{"compound": "rhombohedral PtTe6", "space_group": "R-3", "method": "r²SCAN+rVV10", "formation energy [eV per atom]": -0.12}
{"compound": "BaTm2O4", "space_group": "P-6", "system": "(11-20) surface", "method": "r2SCAN", "specific surface energy [J m⁻²]": 0.90}
{"compound": "TlTi2(PO4)3", "space_group": "R-3c", "method": "HSE06", "cell volume per atom [Å3/atom]": 13.2}
{"compound": "cubic HgZnIn4Se8", "space_group": "F-43m", "method": "r²SCAN+rVV10", "formation energy [eV per atom]": -0.63}